With rVV10, we obtain for a (100)-oriented film of NiGe (nickel germanide) (roughly 8 Å in thickness, outermost Ge sites occupied by Si) a density of states within about 0.2 eV of the Fermi level of 0.544 states/eV per atom.
With PBE, we obtain for a (0001)-oriented film of Bi (around 8 Å in thickness) a density of states within about 0.2 eV of the Fermi level of 0.092 states/eV per atom.